Simulation summary

tetragonal Co9HgTlPb [I4mm, tetragonal] | PBE | cell volume per atom: 14 Å^3/atom
trigonal NbWCN [P3m1, trigonal], +0.75% biaxial strain parallel to (0001) | PBEsol | cell volume per atom: 11 Å^3/atom
Zr2MoTiSe8, 2D slab | WC | calculated band-gap energy: 0.0 eV
hexagonal WMoS4 [P-6m2, hexagonal], -1.5% biaxial strain parallel to (0001) | PET-OMat-S+D3(BJ) (machine-learned potential) | cell volume per atom: 17 Å^3/atom